Simulation summary

| Formula | Symmetry | Case | experiment | Method | Remark | Computed band gap Eg [eV] |
|---|---|---|---|---|---|---|
| NdTeCl | - | (001) film, about 8 Å thick, with S for the outermost Te | - | HSE06 | - | 1.77 |
| HfMo2N3(10-10) surface | P6322, hexagonal | 4.3 Å slab | - | r2SCAN | - | 0.00 |
| β-dichromium nitride | - | - | band gap = 0 eV (metallic, no gap) | HSE06 | - | 0.00 |
| NaAlAsO4F | C2/c, monoclinic | - | - | HSE06 | - | 5.91 |
| CaLa4N4(1 0 1) surface | I4/m, tetragonal | 8.9 Å slab | - | HSE06 | - | 0.00 |
| Ca | - | (0001) film, about 13 Å thick, with La for the outermost Ca | - | HISS+SOC | - | 0.00 |
| InAl2NP2 | Imm2 | (100) surface, 7.5 Å film | - | HSE06 | - | 2.49 |
| Ta4InSnC2 | Amm2, orthorhombic | - | - | PBEsol | - | 0.00 |
| CsRbY2Se4 | P-6m2, hexagonal | - | - | PBEsol | - | 1.78 |
| Fe5Co(11-20) surface | P-3m1, trigonal | 4.0 Å slab | - | r2SCAN | - | 0.00 |
| Rb2PdBr4Cl2 | I4/mmm | (101) surface, 11.8 Å film | - | HSE06 | - | 1.81 |
| Mn3VCr3Ru | Pmmm, orthorhombic | - | - | OFR2 | doubtful | 0.00 |
| Sc2RhGa3(10-10) surface | P63/mmc, hexagonal | 13.6 Å slab | - | HSE12s | - | 0.00 |
| HgZnSe2 | Cm | (010) surface, 6.2 Å film | - | r2SCAN+rVV10 | - | 1.47 |
| KIrS2 | - | (11-20)-oriented film, with a thickness of about 11 Å, orientation given in the ordered crystal's own axes | - | LDA | - | 0.38 |
| Ba5Ca(10-10) surface | P-62m, hexagonal | 6.4 Å slab | - | r2SCAN+SOC | - | 0.00 |